Calculated properties

Al$_{3}$VO$_{4}$Cl$_{4}$ [No. 42], on the lattice of Sc3VO4Cl4 | MACE-MPA-0+D3(BJ) (machine-learned potential) (remark: without LO-TO splitting) | highest optical phonon frequency at Γ 556 cm⁻¹
LaAlSi [No. 109] | GGA-PBEsol | Voigt–Reuss–Hill shear modulus 59.06 GPa | Young's modulus (Voigt–Reuss–Hill average) 144.0 GPa | elastic stiffness coefficient c$_{11}$ 128.5 GPa | elastic stiffness coefficient c$_{12}$ 58.03 GPa | elastic stiffness coefficient c$_{13}$ 53.82 GPa | elastic stiffness coefficient c$_{33}$ 188.1 GPa
MgYScHfO$_{6}$ [No. 146] | r2SCAN meta-GGA | V/N 12.1 A^3/atom
ZnInAsTe [No. 160] | PET-OMAD-S (machine-learned potential) | bulk modulus B$_{0}$ 50 GPa
Ni3Sb [Pm-3m] | HSE06 hybrid DFT (remark: without LO-TO splitting) | highest optical phonon frequency at Γ 254 cm⁻¹
HgMg$_{3}$S$_{2}$Te$_{2}$ [No. 160] | r²SCAN+rVV10 | electron band mass 0.14 m_e
YCuOTe [No. 129], at 5 GPa | AM05 (remark: without LO-TO splitting) | highest optical phonon frequency at Γ 509 cm⁻¹
WTaN$_{2}$ [No. 156], on the lattice of WMoN2 | vdW-DF-cx | mean density of states in a window of roughly ±0.2 eV centred on E$_{F}$ 0.752 states/eV per atom | ⟨v$_{F}$⟩ 2.715 10⁵ m/s